Calculated properties

trigonal RbHo3Al10C10 [P-3m1, #164] | DFT-r2SCAN (remark: 4f moments left out) | net moment 0.0 μB/atom
Sc3Mg2Hf2Al13 [P4/mmm] | DFT-r2SCAN | energy of formation -0.4 eV/atom
hexagonal Hf5Ge3Si [P6_3/mcm, #193] | DFT-r2SCAN | net moment 0.0 μB/atom
triclinic Ca2MgTeO6 [P-1, #2] | DFT-r2SCAN | density 4.19 g/cm³ | energy above competing phases 65 meV/atom | cohesive energy 5.00 eV/atom
cubic ScNi4Pd [F-43m, #216] | DFT-PBE | net moment 0.0 μB/atom
AlN (dopant: Mg, doping density: 10^17/cm³, growth: 1400 °C at anion share 1) | HSE (33% exact exchange) | acceptor level 0.908 eV
TaC on 1.2 nm HfO2 and 0.4 nm SiO2, cap plane with 1 Sc and 2 Ta, oxygen plane with 3 C | LDA | threshold voltage 0.216 V | channel charge 11.6 10¹²/cm² | effective work function 4.40 eV | work of separation 8.77 J/m²
rhombohedral UHfN2 [R-3m, #166], (10-11)-oriented surface | RPBE | adsorption energy of H by RPBE -0.60 eV